{"formula": "Ba3Pt2InO9", "sg": "P63/mmc", "xc": "r²SCAN", "electrons per atom (filled shells, In 5p)": 0.7, "band centre from the Fermi level (filled shells, In 5p) [eV]": -4.59, "electrons per atom (filled shells, O 2p)": 5.1, "band centre from the Fermi level (filled shells, O 2p) [eV]": -2.88}
{"formula": "HfZrGa", "sg": "Fmmm", "xc": "r²SCAN", "electrons per atom (filled shells, Hf 5d)": 2.9, "band centre from the Fermi level (filled shells, Hf 5d) [eV]": -1.20, "electrons per atom (filled shells, Zr 4d)": 3.1, "band centre from the Fermi level (filled shells, Zr 4d) [eV]": -1.14, "electrons per atom (filled shells, Ga 4s)": 1.1, "band centre from the Fermi level (filled shells, Ga 4s) [eV]": -6.47}
{"formula": "BiSn₅Se₇", "sg": "Cmcm", "xc": "r²SCAN+rVV10", "electrons per atom (filled shells, Se 4p)": 4.5, "band centre from the Fermi level (filled shells, Se 4p) [eV]": -3.11}
{"formula": "Ag₂Zn₂Sn", "sg": "P4/mbm", "xc": "r²SCAN", "electrons per atom (filled shells, Ag 4d)": 9.8, "band centre from the Fermi level (filled shells, Ag 4d) [eV]": -5.29, "electrons per atom (filled shells, Zn 3d)": 10, "band centre from the Fermi level (filled shells, Zn 3d) [eV]": -7.79, "electrons per atom (filled shells, Sn 5s)": 1.7, "band centre from the Fermi level (filled shells, Sn 5s) [eV]": -7.01}
{"formula": "AgMg4(AsO4)3", "sg": "I-42d", "xc": "r²SCAN", "electrons per atom (filled shells, Ag 4d)": 9.9, "band centre from the valence band top (filled shells, Ag 4d) [eV]": -1.16, "electrons per atom (filled shells, As 4s)": 0.5, "band centre from the valence band top (filled shells, As 4s) [eV]": -9.52, "electrons per atom (filled shells, As 4p)": 1.2, "band centre from the valence band top (filled shells, As 4p) [eV]": -5.89}
{"formula": "Ba2Pt4CuSn3", "sg": "P-4m2", "xc": "r²SCAN", "electrons per atom (filled shells, Sn 5s)": 1.6, "band centre from the Fermi level (filled shells, Sn 5s) [eV]": -7.63, "electrons per atom (filled shells, Sn 5p)": 2.9, "band centre from the Fermi level (filled shells, Sn 5p) [eV]": -3.22}
{"formula": "La6Rh4Ag", "sg": "Cmcm", "xc": "r²SCAN", "electrons per atom (filled shells, La 5d)": 2.1, "band centre from the Fermi level (filled shells, La 5d) [eV]": -2.07, "electrons per atom (filled shells, La 4f)": 0.2, "band centre from the Fermi level (filled shells, La 4f) [eV]": -2.05, "electrons per atom (filled shells, Rh 4d)": 8.4, "band centre from the Fermi level (filled shells, Rh 4d) [eV]": -2.52}
{"formula": "Ti₄Ni₁₅Sb", "sg": "P4/mmm", "xc": "r²SCAN", "electrons per atom (filled shells, Ti 3d)": 2.9, "band centre from the Fermi level (filled shells, Ti 3d) [eV]": -3.08, "electrons per atom (filled shells, Ni 3d)": 8.9, "band centre from the Fermi level (filled shells, Ni 3d) [eV]": -2.38, "electrons per atom (filled shells, Sb 5s)": 1.6, "band centre from the Fermi level (filled shells, Sb 5s) [eV]": -11.17}
{"formula": "CaLa₂MnO₆", "sg": "R-3", "xc": "r²SCAN+U", "electrons per atom (filled shells, La 5d)": 1.2, "band centre from the valence band top (filled shells, La 5d) [eV]": -2.15, "electrons per atom (filled shells, La 4f)": 0.2, "band centre from the valence band top (filled shells, La 4f) [eV]": -1.36, "electrons per atom (filled shells, Mn 3d)": 4.7, "band centre from the valence band top (filled shells, Mn 3d) [eV]": -3.39}
{"formula": "Sr6Ag5In", "sg": "Immm", "xc": "r²SCAN", "electrons per atom (filled shells, Ag 4d)": 9.9, "band centre from the Fermi level (filled shells, Ag 4d) [eV]": -4.83, "electrons per atom (filled shells, In 5s)": 1.7, "band centre from the Fermi level (filled shells, In 5s) [eV]": -5.15, "electrons per atom (filled shells, In 5p)": 3.3, "band centre from the Fermi level (filled shells, In 5p) [eV]": -1.02}
{"formula": "Sr₃LaNb₃O₁₂", "sg": "R3", "xc": "r²SCAN", "electrons per atom (filled shells, La 5d)": 1.1, "band centre from the valence band top (filled shells, La 5d) [eV]": -2.41, "electrons per atom (filled shells, La 4f)": 0.2, "band centre from the valence band top (filled shells, La 4f) [eV]": -1.43, "electrons per atom (filled shells, Nb 4d)": 2.6, "band centre from the valence band top (filled shells, Nb 4d) [eV]": -3.19}
{"formula": "Pb₃SnTe₄", "sg": "Pm-3m", "xc": "r²SCAN+rVV10", "electrons per atom (filled shells, Te 5s)": 1.8, "band centre from the valence band top (filled shells, Te 5s) [eV]": -11.51, "electrons per atom (filled shells, Te 5p)": 4.4, "band centre from the valence band top (filled shells, Te 5p) [eV]": -2.87}